1. cobalt (space group P6_3/mmc, #194), freestanding 1.52-nm-diameter nanowire oriented along the [2-1-10] direction, 43 atoms per period: PBEsol (remark: a lower magnetic state may have been missed) largest atomic magnetic moment 1.78 μB, lowest atomic magnetic moment (negative if opposed to the largest) 1.51 μB, net sum of the atomic magnetic moments (per 43-atom cell) 70.66 μB
2. cobalt monosilicide (space group P2_13, #198), self-supporting film (orientation (111), thickness 0.76 nm), asymmetric 12-layer slab, Co-terminated top cut 0.71 Å above the underlying Si layer, ordered H adlayer of 3 atoms nm⁻² on top: RPBE on rescaled r2SCAN geometries (remark: functionals differ widely on its moments) largest atomic magnetic moment 0.59 μB, lowest atomic magnetic moment (negative if opposed to the largest) -0.15 μB, net sum of the atomic magnetic moments (per 25-atom cell) 2.84 μB
3. ZrSi2 (space group Cmcm), free-standing 0.59 nm diameter [100] nanowire, 6 atoms per repeat, as Zr2Si4: r2SCAN (remark: magnetic here, unlike the bulk, perhaps spuriously) largest atomic magnetic moment 0.15 μB, lowest atomic magnetic moment (negative if opposed to the largest) -0.04 μB, net sum of the atomic magnetic moments (per 6-atom cell) 0.32 μB
4. VSi2 (space group P6222), free-standing 0.95 nm diameter [0001] nanowire, 36 atoms per repeat, as V12Si24: RPBE on rescaled r2SCAN geometries largest atomic magnetic moment 2.04 μB, lowest atomic magnetic moment (negative if opposed to the largest) -1.36 μB, net sum of the atomic magnetic moments (per 36-atom cell) 2.14 μB
5. W2N (space group I41/amd), free-standing 0.75 nm thick (101) film, 12 atomic layers, both faces W-terminated and cut 0.94 Å above the next N/W layer: PBEsol on rescaled r2SCAN geometries (remark: functionals differ widely on its moments) largest atomic magnetic moment 0.00 μB
6. iridium (space group Fm-3m, #225), (111) cleavage through a layer of substitutional Ni on Ir sites, Ni coverage 3.91 atoms nm⁻² or 1 per 4 primitive 1×1 cells, no net cell charge, cleavage through a 2.22 Å interlayer gap: r2SCAN (remark: r2SCAN probably overstates the clean faces' magnetism) largest atomic magnetic moment (rigidly separated, far apart) 1.00 μB
7. OsSi (space group Pm-3m), free-standing 0.21 nm thick (110) film, 1 atomic layer: r2SCAN (remark: magnetic here, unlike the bulk, perhaps spuriously) largest atomic magnetic moment 1.25 μB, lowest atomic magnetic moment (negative if opposed to the largest) -0.04 μB, net sum of the atomic magnetic moments (per 2-atom cell) 1.21 μB
8. Cu (space group Fm-3m), free-standing 3.1 nm thick (111) film, 15 atomic layers, with 9 O atoms/nm² adsorbed in an ordered layer on the top face: RPBE on rescaled r2SCAN geometries (remark: functionals differ widely on its moments) largest atomic magnetic moment 0.00 μB